{"compound": "Ag5Pd5Sn2", "space_group": "Pmm2", "system": "Pmm2 order with 17% unlike pairs", "method": "WC", "remark": "doubtful: it includes the strain energy of another functional's geometry", "relative energy taking the Pmmm atomic ordering with 67% unlike-species pairs as zero [meV per atom]": 9.784}